{"formula": "Al8CO4N4", "sg": "P1", "case": "interstitial He", "xc": "r²SCAN", "Eb of one added He atom [eV]": -0.56, "V(host + one He atom) − V(host) [Å³]": 2.7, "change in total magnetization of the cell upon insertion of one He atom [μ_B]": 0.00}
{"formula": "Zr9C4O2", "sg": "P-3c1, No. 165", "case": "He in an interstitial position", "xc": "r²SCAN", "Eb of one added He atom [eV]": -2.16, "V(host + one He atom) − V(host) [Å³]": 3.4, "change in total magnetization of the cell upon insertion of one He atom [μ_B]": -5.89}
{"formula": "TiV2O7", "sg": "C2, No. 5", "case": "He in an interstitial position", "xc": "r²SCAN", "Eb of one added He atom [eV]": -0.31, "V(host + one He atom) − V(host) [Å³]": 4.3, "change in total magnetization of the cell upon insertion of one He atom [μ_B]": 0.00}
{"formula": "Ca2Ta8C9", "sg": "R-3m, No. 166", "case": "He in an interstitial position", "xc": "r²SCAN", "Eb of one added He atom [eV]": -1.30, "V(host + one He atom) − V(host) [Å³]": 5.0, "change in total magnetization of the cell upon insertion of one He atom [μ_B]": 0.00}
{"formula": "YHf2Zr10C8O8", "sg": "R-3m", "case": "interstitial He", "xc": "r²SCAN", "Eb of one added He atom [eV]": -0.27, "V(host + one He atom) − V(host) [Å³]": 2.8, "change in total magnetization of the cell upon insertion of one He atom [μ_B]": 0.00}
{"formula": "Hf2AuC", "sg": "P4/nmm", "case": "interstitial He", "xc": "r²SCAN", "Eb of one added He atom [eV]": -2.85, "V(host + one He atom) − V(host) [Å³]": 4.7, "change in total magnetization of the cell upon insertion of one He atom [μ_B]": 0.00}
{"formula": "Pd7Al13", "sg": "Pm, No. 6", "case": "He in an interstitial position", "xc": "r²SCAN", "remark": "in a cell of 40 atoms", "Eb of one added He atom [eV]": -1.12, "V(host + one He atom) − V(host) [Å³]": 3.9}
{"formula": "HfZr4N6", "sg": "C2/m", "case": "interstitial He", "xc": "r²SCAN", "Eb of one added He atom [eV]": -0.65, "V(host + one He atom) − V(host) [Å³]": 1.7, "change in total magnetization of the cell upon insertion of one He atom [μ_B]": 0.00}